Simulation summary

tetragonal NiPtCo₂ in I4/mmm, no. 139; PBEsol; c12 210.0 GPa; c13 181.7 GPa; c33 358.5 GPa; c44 140.9 GPa; maximum local spin moment 1.772 Bohr magnetons; Poisson's ratio (Voigt–Reuss–Hill average) 0.296